Simulation summary

| crystal | symmetry | system | theory | remark | result |
|---|---|---|---|---|---|
| TiMo | Cmmm | biaxial ε_∥ = -0.5%, (001) plane | AM05 | - | density of states within about 0.2 eV of the Fermi level 1.218 states/eV per atom; mean Fermi velocity 4.424 10⁵ m/s; energy relative to the unstrained cell 1.030 meV/atom; mean in-plane stress, positive in tension -1.217 GPa |
| L12 Pt3Zn | Pm-3m | +1% uniaxial strain along [001] | DFT (PBEsol) | - | density of states within about 0.2 eV of the Fermi level 0.900 states/eV per atom; energy relative to the unstrained cell 0.561 meV/atom; uniaxial stress, positive in tension 1.392 GPa |
| RhPt2 | P-3m1 | biaxial ε_∥ = +0.75%, (0001) plane | DFT (PBEsol) | - | density of states within about 0.2 eV of the Fermi level 1.921 states/eV per atom; mean Fermi velocity 3.510 10⁵ m/s |
| AuMn2NiO4 | Pmmm | - | DFT-LDA | - | density of states within about 0.2 eV of the Fermi level 0.506 states/eV per atom; spin polarisation near the Fermi level 18.84 %; largest spin moment on one atom 3.990 μB |
| hexagonal VB2 | - | - | TPSS | - | density of states within about 0.2 eV of the Fermi level 0.400 states/eV per atom; mean Fermi velocity 5.011 10⁵ m/s |
| CrMnTe2 | Pnnm | - | DFT-LDA | - | density of states within about 0.2 eV of the Fermi level 0.819 states/eV per atom; largest spin moment on one atom 2.880 μB |
| Sc2TiAlO6 | P4/mmm | - | DFT (PBEsol) | - | density of states within about 0.2 eV of the Fermi level 0.406 states/eV per atom |
| rock salt CdTe | Fm-3m | - | DFT (PBE) | - | density of states within about 0.2 eV of the Fermi level 0.443 states/eV per atom; mean Fermi velocity 5.308 10⁵ m/s |
| Li2VOsO6 | R3 | constrained to the Li2NbOsO6 lattice | DFT (PBEsol) | - | density of states within about 0.2 eV of the Fermi level 0.530 states/eV per atom |
| NiSi2 | Fm-3m | - | DFT (PBEsol) | - | density of states within about 0.2 eV of the Fermi level 0.298 states/eV per atom; mean Fermi velocity 6.585 10⁵ m/s |
| CuRu3 | R-3m | - | rSCAN | - | density of states within about 0.2 eV of the Fermi level 0.849 states/eV per atom |
| Mn2OS | P-6m2 | under 10 GPa pressure | rSCAN | - | density of states within about 0.2 eV of the Fermi level 0.535 states/eV per atom; mean Fermi velocity 2.674 10⁵ m/s; spin polarisation near the Fermi level -4.81 %; largest spin moment on one atom 2.871 μB |
| Y4Sb2O | I4/mmm | - | LAK | - | density of states within about 0.2 eV of the Fermi level 0.421 states/eV per atom |
| VHfCN | R3m | - | DFT (PBEsol) | - | density of states within about 0.2 eV of the Fermi level 0.439 states/eV per atom; mean Fermi velocity 4.104 10⁵ m/s |
| Ti3Sn | Cmcm | -1% uniaxial strain along [010] | DFT (PBEsol) | - | density of states within about 0.2 eV of the Fermi level 0.947 states/eV per atom; energy relative to the unstrained cell 1.020 meV/atom; uniaxial stress, positive in tension -1.221 GPa |
| Co2PdSi6 | P-3m1 | - | PW91 | - | density of states within about 0.2 eV of the Fermi level 0.249 states/eV per atom |
| TaMoRhCo | Pmmm | under 7.5 GPa pressure | DFT (PBE) | - | density of states within about 0.2 eV of the Fermi level 0.859 states/eV per atom; mean Fermi velocity 4.842 10⁵ m/s |
| InVC2 | P3m1 | +2% uniaxial strain along [0001], other dimensions held | DFT (PBEsol) | doubtful | density of states within about 0.2 eV of the Fermi level 0.364 states/eV per atom |
| FeCo2 | C2/m | biaxial ε_∥ = +3%, (001) plane | PW91 | - | density of states within about 0.2 eV of the Fermi level 1.031 states/eV per atom; spin polarisation near the Fermi level -71.03 %; largest spin moment on one atom 2.583 μB |
| BiRuO3 | R3c | - | DFT (PBE) | - | density of states within about 0.2 eV of the Fermi level 0.696 states/eV per atom |
| ordered PdGe0.5Si0.5 | P21 | - | DFT-LDA | - | density of states within about 0.2 eV of the Fermi level 0.289 states/eV per atom |
| Sr3Zr3In2N2 | P-4m2 | (001) biaxial strain, ε_∥ = +2.4%, ε_⊥ = 0 | DFT (PBEsol) | - | density of states within about 0.2 eV of the Fermi level 0.654 states/eV per atom; energy relative to the unstrained cell 13.44 meV/atom; mean in-plane stress, positive in tension 3.848 GPa |
| VNbN2 | P3m1 | at 1.5 GPa | PBE+SOC | - | density of states within about 0.2 eV of the Fermi level 0.545 states/eV per atom; mean Fermi velocity 2.675 10⁵ m/s |
| K3In3Bi2 | P-6m2 | constrained to the K3Ag3Bi2 lattice | r2SCAN meta-GGA | - | density of states within about 0.2 eV of the Fermi level 0.465 states/eV per atom |